When an O atom (bonded to 1 In and 2 Ga; 3.10 Å from the defect) at an O vacancy (charge 0; the missing O was bonded to 3 In and 1 Ga; nearest metals In at 1.5 Å, In at 2.1 Å, In at 2.4 Å, Ga at 2.8 Å and In at 3.7 Å) in amorphous InGaZnO4 (cooled at 270 K/ps) is calculated with HSE06 on r²SCAN geometries (remark: such values missed their lab check; a learned potential made the glass), the C_Q(¹⁷O) is 5.51 MHz.